Computed values

Calculations on a V_O filled by two H in amorphous Ga-Zn-O, Ga:Zn = 2:1 (mean over sites) with r2SCAN meta-GGA (remark: a learned potential made the glass; not checked against measurements) yield a reaction energy of H2 gas with the vacancy to fill it, per H atom, charge 0 empty and 0 filled, Fermi level at the conduction band edge (CBM), negative if favorable of 0.04 eV and a reaction energy of H2 gas with the vacancy to fill it, per H atom, charge +2 empty and 0 filled, Fermi level at the conduction band edge (CBM), negative if favorable of -0.19 eV.
With HISS, we obtain for one H atom captured in an O vacancy in a-InGaZnO_x (In:Ga:Zn = 2:1:1) (mean over sites) (remark: a learned potential made the glass; not checked against measurements) a reaction energy of H2 gas with the vacancy to fill it, per H atom, charge 0 empty and +1 filled, Fermi level at the conduction band edge (CBM), negative if favorable of -0.27 eV and a reaction energy of H2 gas with the vacancy to fill it, per H atom, charge +2 empty and +1 filled, Fermi level at the conduction band edge (CBM), negative if favorable of -0.93 eV.
Calculations on one H atom captured in an O vacancy in a-InGaZnO_x (In:Ga:Zn = 10:1:1) (mean over 3 sites with 4 In around the site) with HSE06 hybrid DFT (remark: a learned potential made the glass; not checked against measurements) yield a reaction energy of H2 gas with the vacancy to fill it, per H atom, charge +2 empty and +1 filled, Fermi level at the conduction band edge (CBM), negative if favorable of -0.26 eV.
With DD-PBE0, we obtain for one H atom captured in an O vacancy in a-InGaZnO_x (In:Ga:Zn = 5:1:3) (mean over sites) (remark: a learned potential made the glass; not checked against measurements) a reaction energy of H2 gas with the vacancy to fill it, per H atom, charge 0 empty and +1 filled, Fermi level at the conduction band edge (CBM), negative if favorable of -0.28 eV and a reaction energy of H2 gas with the vacancy to fill it, per H atom, charge +2 empty and +1 filled, Fermi level at the conduction band edge (CBM), negative if favorable of -0.46 eV.